{"compound": "(11-20) Sn2GeSTe2 surface", "space_group": "P3m1", "system": "4.2 Å thick layer", "method": "GGA-PBE", "theoretical band gap [eV]": 1.03}
{"compound": "Ge4S2SeTe", "space_group": "Pm", "system": "sheet, 1 layer", "method": "HSE06@PBE", "remark": "doubtful", "ionization energy [eV]": 4.19}